Task: estimate the EAM (force field) result for the (110) face of Al2Cu (space group Immm) (9.0 Å thick).
Answer: surface energy γ 1.17 J/m^2

Q: What does MACE-MPA-0 (machine-learned potential) give for TiGeSi2O8 (space group C2)?
A: The atomic volume is 16.7 Å³/atom.

Q: What does PET-OMat-S (machine-learned potential) give for In2CS (space group R3m)?
A: The bulk modulus is 62 GPa.

Q: What does DFT-r2SCAN give for the (010) face of Li2CuO2 (space group Immm) (5.6 Å thick)?
A: The E_vac − E_VBM is 3.91 eV.

Q: What does PBE+D3(BJ) give for a sheet of ZrPbPBr (space group Pmn21) (1 layer)?
A: The avg. NN distance rNN is 2.660 Å, the thickness between the outermost atoms is 7.510 Å, the cell length a is 3.576 Å and the length of lattice vector b is 6.051 Å.

Q: What does DFT (LDA) give for Zn substituting for Ga in KGaF4 (space group I-4m2) (1 in 5)?
A: The substitutional energy is 4.10 eV.

Task: estimate the DFT-PBEsol result for Al2Ga2MgZnO8 (space group Imm2).
Answer: bulk modulus 188 GPa

Q: What does DFT-PBEsol give for a sheet of BiSbSeS2?
A: The cell length a is 3.969 Å, the avg. NN distance rNN is 2.747 Å, the thickness between the outermost atoms is 6.706 Å and the mean S–neighbor distance (3 nearest neighbors) is 2.692 Å.

Task: estimate the DFT-PBEsol result for the neutral point defect Vac_{Sn} (next to 3 Ge and 1 Si) in Sn2SiGe7 (space group Cm) (vs. pure elements, 30 atoms/cell).
Answer: defect formation energy 2.43 eV

Task: estimate the r2SCAN+rVV10 result for LaMnAs (space group P4/nmm) (remark: doubtful: it includes the strain energy of another functional's geometry).
Answer: ΔHf -0.74 eV atom⁻¹

Q: What does DFT-r2SCAN give for rhombohedral LaAlO3 (space group R-3c)?
A: The ΔHf is -3.62 eV atom⁻¹.
When it is measured, the formation enthalpy is -1801.6 kJ/mol (perovskite, 298 K).

Task: estimate the DFT (LDA) result for a thin (111)-oriented layer of Ta (ca. 13 Å thick, outermost tantalum exchanged for gold).
Answer: near-Fermi-level density of states (DOS, window half-width ≈ 0.2 eV) 1.151 states/eV per atom